Simulation summary

harmonic transition-state theory on optB88-vdW//rev-vdW-DF2 predicts that the surface reaction CN(a) → C(a) + N(a) on the Rh(100) facet (remark: the same calculation in rev-vdW-DF2 missed its lab check on barriers) has a log10 of the forward rate constant in s⁻¹ (200 °C) of -5.7, a log10 of the forward rate constant in s⁻¹ (300 °C) of -2.5, a log10 of the forward rate constant in s⁻¹ (400 °C) of -0.2 and a log10 of the backward rate constant in s⁻¹ (300 °C, per site at unit coverages) of -6.5.